DFT results

Al$_{7}$As$_{16}$Ga$_{8}$Pb (2 1 1) in Fmm2 by DFT (r2SCAN) → surface energy 0.71 J/m2
Pd3B2 in Pbcn, (310) surface by DFT (r2SCAN) → surface energy 1.17 J/m2
Ba$_{2}$GaO$_{6}$Ta (10$\bar{1}$0) in P$\bar{3}$m1 by DFT (r2SCAN) → surface energy 1.28 J/m2
BaBi2O6 in P-31m, (0001) surface by DFT (r2SCAN) (remark: perhaps lowered by a distortion) → surface energy 1.47 J/m2
ordered ScAs$_{0.5}$P$_{0.5}$ (1 0 0) in Fd$\bar{3}$m by DFT (r2SCAN) → surface energy 0.78 J/m2
Au2HfIn in Fm-3m, (331) surface by DFT (r2SCAN) → surface energy 1.05 J/m2
neodymium tantalate (0 1 0) in P2/c by DFT (r2SCAN) → surface energy 0.82 J/m2
As$_{2}$NiO$_{4}$ (2 1 0) in P4$_{2}$/mbc by r2SCAN+U+rVV10 → surface energy 0.70 J/m2
BeAl2C2 in I-42d, (102) surface by DFT (r2SCAN) → surface energy 2.22 J/m2
pyrochlore cadmium pyroantimonate (1 1 0) by DFT (r2SCAN) → surface energy 1.65 J/m2
W3Al in Pm-3n, (211) surface by DFT (r2SCAN) → surface energy 3.17 J/m2
Ga$_{2}$IrLiMg$_{3}$Pt (1 0 0) in P$\bar{4}$m2 by r2SCAN+rVV10 → surface energy 1.25 J/m2
Ca$_{4}$Li$_{4}$S$_{5}$Si$_{2}$ (01$\bar{1}$3) in P$\bar{3}$m1 by DFT (r2SCAN) → surface energy 0.56 J/m2
LaPtIn2 in Cmcm, (112) surface by DFT (r2SCAN) → surface energy 0.89 J/m2
Ag$_{3}$Au$_{2}$Zn$_{2}$ (10$\bar{1}$4) in R$\bar{3}$m by DFT (r2SCAN) → surface energy 0.89 J/m2
Br$_{18}$Cs$_{6}$NaPb$_{5}$ (0 0 1) in P$\bar{1}$ by r2SCAN+rVV10 → surface energy 0.25 J/m2